DFT results

Q: What does WC give for Si2CN4 in Aea2 (+0.5% uniaxial strain along [010])?
A: The electron effective mass is 0.92 mₑ.

Q: What does GAM give for La3CuHfS7 in P63 (remark: doubtful)?
A: The electron effective mass is 6.83 mₑ.

Task: estimate the AM05 result for Mg2LaTaO6 in R-3 (+3% strain along [11-20], no Poisson relaxation) (remark: doubtful).
Answer: electron effective mass 1.00 mₑ

Q: What does SG4 give for γ-TeO2 (-2% axial strain in the [001] direction)?
A: The electron effective mass is 0.61 mₑ.

Q: What does r2SCAN+D3(BJ) give for C2H5N3O3 in Cc (at p = 2 GPa)?
A: The electron effective mass is 2.24 mₑ.

Q: What does MS2 give for Li2MnSiSe4 in I-42m (+2.25% (001) biaxial strain)?
A: The electron effective mass is 1.76 mₑ.

Task: estimate the DFT-PBEsol result for CdB2O4 in I4/m (-3.6% strain along [001], no Poisson relaxation).
Answer: electron effective mass 0.60 mₑ

Q: What does DFT-PBEsol give for LaScGeN2O2 in P3m1?
A: The electron effective mass is 0.56 mₑ.

Q: What does DFT-PBEsol give for LuScO3 in R3m (at the lattice parameters of GaScO3)?
A: The electron effective mass is 0.78 mₑ.

Task: estimate the TASK result for CdCrSi4O10 in P4/ncc.
Answer: electron effective mass 5.86 mₑ

Q: What does rMGGAC give for LiTaO2 in P63/mmc?
A: The electron effective mass is 1.81 mₑ.

Task: estimate the EV93 result for C18H16N2O4 in P-1 (at p = 1.5 GPa) (remark: doubtful).
Answer: electron effective mass 3.14 mₑ

Q: What does PBEsol+D3 give for CSe2 in Cmce (at p = 3 GPa)?
A: The electron effective mass is 0.72 mₑ.

Q: What does DFT (r2SCAN) give for MgZn6Te7 in R3m (+2.25% (11-20) biaxial strain)?
A: The electron effective mass is 0.11 mₑ.

Q: What does DFT (r2SCAN) give for ZnHfSe3 in R-3 (at p = 6 GPa)?
A: The electron effective mass is 0.54 mₑ.

Task: estimate the PBEsol+D3 result for monoclinic CdSiO3.
Answer: electron effective mass 0.37 mₑ

Q: What does DFT-PBEsol give for In5GaP6 in P3m1?
A: The electron effective mass is 0.07 mₑ.

Task: estimate the GLLB-SC result for W2Mo2SSe7 in P3m1 (+1.5% (0001) biaxial strain).
Answer: electron effective mass 0.66 mₑ

Q: What does HSE12s give for PbSn4O9 in C2?
A: The electron effective mass is 1.38 mₑ.

Q: What does DFT (r2SCAN) give for Ga2AlB2N5 in R3m (at p = 6 GPa)?
A: The electron effective mass is 0.42 mₑ.

Q: What does r2SCAN+D3(BJ) give for C6H6IP in P21/m (-2.4% strain along [010], no Poisson relaxation)?
A: The electron effective mass is 1.25 mₑ.

Q: What does LDA+SOC give for SiS2-type BeCl2?
A: The electron effective mass is 0.64 mₑ.

Q: What does DFT (r2SCAN) give for CsBiSSe in R3m (+1.6% biaxial strain in the (0001) plane)?
A: The electron effective mass is 0.23 mₑ.

Task: estimate the DFT-PBEsol result for BaHfAsPO8 in Cm (+1.6% biaxial strain in the (100) plane) (remark: doubtful).
Answer: electron effective mass 0.74 mₑ

Task: estimate the r2SCAN+D3(BJ) result for C2H6S2 in P212121 (shear strain of +4.5% between the [100] and [010] directions).
Answer: electron effective mass 1.36 mₑ

Task: estimate the r2SCAN+rVV10 result for CHN5O3 in Cc (-0.8% axial strain in the [001] direction) (remark: doubtful).
Answer: electron effective mass 7.45 mₑ

Q: What does GLLB-SC give for C4Br4S3 in P-1 (at p = 2 GPa) (remark: doubtful)?
A: The electron effective mass is 1.39 mₑ.

Task: estimate the HSE06+D3 result for C3BrN in P21/m (at 3 GPa).
Answer: electron effective mass 0.81 mₑ

Task: estimate the DFT-PBEsol result for LiGeBiTe3 in P3m1 (remark: doubtful).
Answer: electron effective mass 0.22 mₑ

Q: What does DFT (r2SCAN) give for Mg3ZnSTe3 in R3m?
A: The electron effective mass is 0.22 mₑ.

Task: estimate the MS0 result for Al7PSb6 in I-4m2.
Answer: electron effective mass 0.30 mₑ

Task: estimate the DFT-PBEsol result for Sc3InAlN5 in R3m (-1.5% (10-10) biaxial strain) (remark: doubtful).
Answer: electron effective mass 0.44 mₑ